Q: What does r2SCAN with semicore states give for an In atom (bonded to 6 O at 2.05 to 2.28 Å) in amorphous In-Zn oxide (In:Zn = 2:1) (defect-free, quenched sample 6) (remark: such values missed their lab check, which had only other elements; a learned potential made the glass)?
A: The QCC C_Q for In-115 is -248 MHz.

Task: estimate the r²SCAN result for an In atom (with a share of the trapped electrons; neighbours O at 2.05, 2.13 and 2.18 Å; nearest metal Ga at 2.58 Å; 2.48 Å from the defect) at an O vacancy holding one H (charge -1; as H on metal; the missing O was bonded to 3 In; nearest metals In at 1.8 Å, In at 2.3 Å, In at 2.5 Å, Zn at 2.9 Å and Ga at 3.0 Å) in amorphous InGaZnO_x (In/Ga/Zn molar ratio 2/3/1) (remark: such values missed their lab check, which had only other elements; a learned potential made the glass; metals trap two of the electrons, and in HSE06 such forms are almost never as stable as charge +1).
Answer: QCC C_Q for In-115 -353 MHz and EFG asymmetry parameter η 0.49

Q: What does r²SCAN give for an In atom (bonded to 6 O; 2.74 Å from the defect) at interstitial H (charge -1; as H on metal; nearest metals In at 1.9 Å, In at 2.7 Å, In at 2.9 Å, In at 3.1 Å and In at 3.2 Å) in amorphous In2O3 (remark: such values missed their lab check, which had only other elements; a learned potential made the glass; usually not the lowest form at this charge)?
A: The QCC C_Q for In-115 is 205 MHz and the EFG asymmetry parameter η is 0.56.

Task: estimate the r2SCAN with semicore states result for an In atom (bonded to 6 O at 2.10 to 2.22 Å) in amorphous In-Zn-O with In:Zn = 1:1 (quenched sample no. 7, free of defects) (remark: such values missed their lab check, which had only other elements; a learned potential made the glass).
Answer: QCC C_Q for In-115 115 MHz